Simulation summary

We ran MACE-MPA-0 (machine-learned potential) on tetragonal BaFe2As2 in I4/mmm and found that its E_form is -0.53 eV atom⁻¹.
We ran DFT-PBE on SnTiTe4 in P-3m1 (remark: doubtful: it includes the strain energy of another functional's geometry) and found that its E_form is -0.35 eV atom⁻¹.
When TlGaTeSe in Ama2 is calculated with DFT-PBE (remark: doubtful: it includes the strain energy of another functional's geometry), the E_form is -0.44 eV atom⁻¹.
When Nb3VO8 in Cmmm is calculated with DFT-PBEsol (remark: not the ground state; doubtful), the E_form is -2.59 eV atom⁻¹.
We ran revTPSS on Co3NiGeSi3 in Pm (remark: doubtful: it includes the strain energy of another functional's geometry) and found that its E_form is -0.52 eV atom⁻¹.
We ran DFT (LDA) on monoclinic ZrO2 (remark: doubtful: it includes the strain energy of another functional's geometry) and found that its E_form is -3.81 eV atom⁻¹. As measured, ZrO2 (P21/c) has a formation enthalpy of -1097.5 kJ/mol (baddeleyite, 298.15 K).
We ran DFT-PBEsol on MoZrS4 in Cmmm and found that its E_form is -0.92 eV atom⁻¹.
We ran DFT-r2SCAN on HfSi2 in P6/mmm and found that its E_form is -0.13 eV atom⁻¹.
When K2Sn2Se5 in C2/c is calculated with SCAN, the E_form is -0.81 eV atom⁻¹.
When La2InGaO6 in R3 is calculated with DFT-PBE (remark: doubtful: it includes the strain energy of another functional's geometry), the E_form is -2.43 eV atom⁻¹.
We ran PET-MAD-S 1.6 (machine-learned potential) on Ti4VC2N3 in R3m and found that its E_form is -1.50 eV atom⁻¹.
We ran DFT-PBE on SbNbS4 in P-6m2 (remark: doubtful: it includes the strain energy of another functional's geometry) and found that its E_form is -0.37 eV atom⁻¹.
When Cs2AgAuCl6 in Fm-3m is calculated with LAK (remark: doubtful: it includes the strain energy of another functional's geometry), the E_form is -1.36 eV atom⁻¹.
We ran DFT-r2SCAN on LuYO3 in P3m1 (remark: doubtful: it includes the strain energy of another functional's geometry) and found that its E_form is -3.78 eV atom⁻¹.
We ran DFT-PBE on TiN in P63/mmc (remark: doubtful: it includes the strain energy of another functional's geometry) and found that its E_form is -1.41 eV atom⁻¹. In experiments on TiN (NaCl type, Fm-3m), the formation enthalpy is -336 kJ/mol (298 K).
When HfNbCo2Si2 in Pmc21 is calculated with DFT-PBEsol (remark: doubtful: it includes the strain energy of another functional's geometry), the E_form is -0.86 eV atom⁻¹.
When ZrTi2TaSi8 in Pmm2 is calculated with DFT-r2SCAN, the E_form is -0.49 eV atom⁻¹.
We ran MACE-MPA-0+D3(BJ) (machine-learned potential) on c-HfO2 and found that its E_form is -3.75 eV atom⁻¹. In experiments on HfO2 (monoclinic, P21/c), the formation enthalpy is -1144.7 kJ/mol, or -3.9547 eV/atom (298 K).
We ran PBE+U on BiSbNi2O6 in R3 and found that its E_form is -1.58 eV atom⁻¹.
We ran DFT-PBE on NbSi3C2Ge2 in P3m1 and found that its E_form is 0.12 eV atom⁻¹.
We ran DFT (LDA) on Zr3Ag3In2 in Pmm2 (remark: doubtful: it includes the strain energy of another functional's geometry) and found that its E_form is -0.08 eV atom⁻¹.
When Li5Sb in R32 is calculated with PET-MAD-S 1.6 (machine-learned potential), the E_form is -0.37 eV atom⁻¹.
When GeSiO4 in Imm2 is calculated with TPSS, the E_form is -2.17 eV atom⁻¹.
When ordered Ta0.5Nb0.5N in P3m1 is calculated with DFT-PBE, the E_form is -0.76 eV atom⁻¹.